Within r²SCAN+U, YBi2FeO6 (R3) is found to have an occupation n_4d per Y atom of 1.2, an yttrium 4d band centre (filled states only, valence band top at zero) of -3.07 eV, an occupation n_6s per Bi atom of 1.7, a bismuth 6s band centre (filled states only, valence band top at zero) of -8.26 eV, an occupation n_6p per Bi atom of 1.4 and a bismuth 6p band centre (filled states only, valence band top at zero) of -3.41 eV.
Ba2NiCuSb2 (P-6m2) was studied in r²SCAN+rVV10, where its occupation n_5p per Ba atom equals 6.0, its DOS-weighted average of E − E_F over occupied Ba 5p states equals -13.53 eV, its occupation n_3d per Ni atom equals 9.0, its DOS-weighted average of E − E_F over occupied Ni 3d states equals -1.05 eV, its occupation n_3d per Cu atom equals 9.8 and its DOS-weighted average of E − E_F over occupied Cu 3d states equals -2.84 eV.
K2Sc2PaS6 (C2/m) was studied in r²SCAN+rVV10, where its occupation n_3p per K atom equals 6.0, its potassium 3p band centre (filled states only, valence band top at zero) equals -14.96 eV, its occupation n_3d per Sc atom equals 1.6, its occupation n_6d per Pa atom equals 2.5, its occupation n_5f per Pa atom equals 1.8 and its protactinium 5f band centre (filled states only, valence band top at zero) equals -1.44 eV.
CaO (P6_3/mmc) was studied in r2SCAN, where its occupation n_2p per O atom equals 5.4 and its oxygen 2p band centre (filled states only, valence band top at zero) equals -1.25 eV.
Sr2Ag4AlSn3 (P-4m2) was studied in r2SCAN, where its occupation n_4d per Ag atom equals 9.8, its DOS-weighted average of E − E_F over occupied Ag 4d states equals -5.18 eV, its occupation n_3p per Al atom equals 2.4, its DOS-weighted average of E − E_F over occupied Al 3p states equals -2.67 eV, its occupation n_5s per Sn atom equals 1.6 and its DOS-weighted average of E − E_F over occupied Sn 5s states equals -7.42 eV.
Within r2SCAN, Hf2ZrNi4P4 (Pm) is found to have an occupation n_5d per Hf atom of 3.2, a DOS-weighted average of E − E_F over occupied Hf 5d states of -3.59 eV, an occupation n_4d per Zr atom of 3.2, a DOS-weighted average of E − E_F over occupied Zr 4d states of -3.41 eV, an occupation n_3d per Ni atom of 8.9 and a DOS-weighted average of E − E_F over occupied Ni 3d states of -2.56 eV.
Sr2Mg3Au2 (C2/m) was studied in r2SCAN, where its occupation n_5d per Au atom equals 9.8 and its DOS-weighted average of E − E_F over occupied Au 5d states equals -4.90 eV.
Ni3IrTe8 (C2/m) was studied in r²SCAN+rVV10, where its occupation n_5p per Te atom equals 4.2 and its DOS-weighted average of E − E_F over occupied Te 5p states equals -3.61 eV.
Within r²SCAN+rVV10, La3As2O (Pnma) is found to have an occupation n_4p per As atom of 3.8, a DOS-weighted average of E − E_F over occupied As 4p states of -2.60 eV, an occupation n_2p per O atom of 4.6 and a DOS-weighted average of E − E_F over occupied O 2p states of -5.17 eV.
SrIr4SnP2 (P4/mmm) was studied in r2SCAN, where its occupation n_3p per P atom equals 3.6 and its DOS-weighted average of E − E_F over occupied P 3p states equals -5.16 eV.
Within r2SCAN, BaCa2Zn6 (P6/mmm) is found to have an occupation n_5p per Ba atom of 6.0, a DOS-weighted average of E − E_F over occupied Ba 5p states of -13.58 eV, an occupation n_3d per Zn atom of 10 and a DOS-weighted average of E − E_F over occupied Zn 3d states of -7.34 eV.
SrPd2Au (R-3m) was studied in r2SCAN, where its occupation n_4d per Pd atom equals 9.5, its DOS-weighted average of E − E_F over occupied Pd 4d states equals -2.40 eV, its occupation n_5d per Au atom equals 9.8 and its DOS-weighted average of E − E_F over occupied Au 5d states equals -4.41 eV.
BaCa (P4/nmm) was studied in r2SCAN, where its occupation n_5p per Ba atom equals 6.0 and its DOS-weighted average of E − E_F over occupied Ba 5p states equals -14.60 eV.
Sr4MgZn3 (Pmm2) was studied in r2SCAN, where its occupation n_3d per Zn atom equals 10 and its DOS-weighted average of E − E_F over occupied Zn 3d states equals -7.29 eV.
Hf3Al (P63/mmc) was studied in r2SCAN, where its occupation n_5d per Hf atom equals 3.1, its DOS-weighted average of E − E_F over occupied Hf 5d states equals -1.61 eV, its occupation n_3p per Al atom equals 2.3 and its DOS-weighted average of E − E_F over occupied Al 3p states equals -2.55 eV.
Within r2SCAN, GeO (P2_12_12_1) is found to have an occupation n_4s per Ge atom of 1.5, a germanium 4s band centre (filled states only, valence band top at zero) of -6.00 eV, an occupation n_4p per Ge atom of 1.4, a germanium 4p band centre (filled states only, valence band top at zero) of -4.32 eV, an occupation n_2p per O atom of 4.9 and an oxygen 2p band centre (filled states only, valence band top at zero) of -5.20 eV.
Ti6NbZn (P4/mmm) was studied in r2SCAN, where its occupation n_3d per Ti atom equals 3.0, its DOS-weighted average of E − E_F over occupied Ti 3d states equals -1.22 eV, its occupation n_4d per Nb atom equals 4.6, its DOS-weighted average of E − E_F over occupied Nb 4d states equals -1.56 eV, its occupation n_3d per Zn atom equals 9.9 and its DOS-weighted average of E − E_F over occupied Zn 3d states equals -7.02 eV.
KNaHfBr6 (P-31c) was studied in r²SCAN+rVV10, where its occupation n_3p per K atom equals 6.0, its potassium 3p band centre (filled states only, valence band top at zero) equals -11.74 eV, its occupation n_5d per Hf atom equals 2.5, its occupation n_4p per Br atom equals 5.5 and its bromine 4p band centre (filled states only, valence band top at zero) equals -1.21 eV.
Sc2InN (P6_3/mmc) was studied in r2SCAN, where its occupation n_3d per Sc atom equals 1.6, its DOS-weighted average of E − E_F over occupied Sc 3d states equals -2.33 eV, its occupation n_5s per In atom equals 1.2, its DOS-weighted average of E − E_F over occupied In 5s states equals -5.19 eV, its occupation n_5p per In atom equals 2.3 and its DOS-weighted average of E − E_F over occupied In 5p states equals -2.24 eV.
SrInP (Pnma) was studied in r²SCAN+rVV10, where its occupation n_5s per In atom equals 1.1, its DOS-weighted average of E − E_F over occupied In 5s states equals -6.97 eV, its occupation n_5p per In atom equals 2.2, its occupation n_3p per P atom equals 4.4 and its DOS-weighted average of E − E_F over occupied P 3p states equals -3.04 eV.
Pd2Al3 (I4/mmm) was studied in r2SCAN, where its occupation n_4d per Pd atom equals 9.3, its DOS-weighted average of E − E_F over occupied Pd 4d states equals -4.41 eV, its occupation n_3p per Al atom equals 2.2 and its DOS-weighted average of E − E_F over occupied Al 3p states equals -4.52 eV.
HfSnBr6 (P-31c) was studied in r²SCAN+rVV10, where its occupation n_5d per Hf atom equals 2.5, its occupation n_5s per Sn atom equals 2.0, its tin 5s band centre (filled states only, valence band top at zero) equals -4.77 eV, its occupation n_5p per Sn atom equals 1.4, its occupation n_4p per Br atom equals 5.3 and its bromine 4p band centre (filled states only, valence band top at zero) equals -2.40 eV.
Within r2SCAN, ZnPdF5 (C2/c) is found to have an occupation n_3d per Zn atom of 9.9, a zinc 3d band centre (filled states only, valence band top at zero) of -4.43 eV, an occupation n_4d per Pd atom of 7.9, a palladium 4d band centre (filled states only, valence band top at zero) of -2.84 eV, an occupation n_2p per F atom of 5.6 and a fluorine 2p band centre (filled states only, valence band top at zero) of -3.98 eV.
Within r2SCAN, InSe2O5F (C2221) is found to have an occupation n_2p per O atom of 4.8, an oxygen 2p band centre (filled states only, valence band top at zero) of -2.53 eV, an occupation n_2p per F atom of 5.6 and a fluorine 2p band centre (filled states only, valence band top at zero) of -3.16 eV.